DFT results

PdSi (palladium monosilicide) in F-43m, cubic, at 12 GPa by DFT (PBEsol) (remark: without LO-TO splitting) => highest optical phonon frequency at Γ 395 cm^-1
SnSTe in P-6m2, hexagonal by PBE+D3(BJ) => density of states within about 0.2 eV of the Fermi energy 0.425 states/eV per atom